Simulation summary

## trigonal K2SiH6
r2SCAN+D3(BJ) results
calculated VBM–CBM gap: 2.33 eV

## Cd2Sn2SSe3 (space group R3m, No. 160), fixed Sn2Ge2SSe3 cell
TASK results
calculated VBM–CBM gap: 0.56 eV

## WHf4 (space group I4/m, No. 87)
HSE12s results
calculated VBM–CBM gap: 0.00 eV

## BaSrAgBi (space group F-43m)
GW (G0W0 from r2SCAN) results
calculated VBM–CBM gap: 0.42 eV